crystal & space group & system & method & result \\
\hline
cubic antiperovskite Ca3SnO & - & - & DFT (r2SCAN) & theoretical minimum direct band gap 0.151 eV \\
monoclinic GaAl7P2As6 & #6 & - & DFT-PBEsol & volume per atom 22.2 Å3/atom \\
tetragonal Fe2Rh8Zn2SnPb3 & #139 & uniaxial [001] strain of +0.8% & DFT (r2SCAN) & density of states within about 0.4 eV of the Fermi energy 0.478 states/eV per atom; spin polarization around the Fermi energy -41.62 %; largest on-site spin moment 3.418 μB; energy difference ΔE with respect to the unstrained lattice 0.255 meV per atom; uniaxial stress (tension positive) 0.869 GPa \\
triclinic C5H9NO3S & #1 & under 3 GPa pressure & HSE06+D3(BJ) & lowest optical phonon frequency at Γ (imaginary shown as negative) 89.57 cm⁻¹ \\
tetragonal Fe-Pt-Ni compound Fe4Pt4Ni & #139 & under 4 GPa pressure & hybrid DFT (HSE06) & volume per atom 13.7 Å3/atom \\
CsRbVF2Br4 & I-4m2 & - & DD-r²SCANH & net magnetic moment μ 0.11 μB/atom \\
orthorhombic Mn-Ni-Pt-Pd compound Mn2Ni4PtPd & #47 & +2.25% isotropic strain within the (001) plane & hybrid DFT (HSE06) & volume per atom 13.4 Å3/atom \\
monoclinic SeOCl2 & #11 & under 1 GPa pressure & rev-vdW-DF2 & volume per atom 22.2 Å3/atom \\